{"formula": "NbMoMn3P5", "sg": "Pmn2_1, no. 31", "xc": "r²SCAN+rVV10", "remark": "the magnetic order is undecided", "net moment [μB per atom]": 0.3}
{"formula": "ScMn3P3", "sg": "Cmc2_1, no. 36", "xc": "r²SCAN+rVV10", "density [g/cm³]": 4.23, "energy above competing phases [meV/atom]": 104, "cohesive energy [eV/atom]": 4.41, "states at Fermi level [per eV per atom]": 0.26}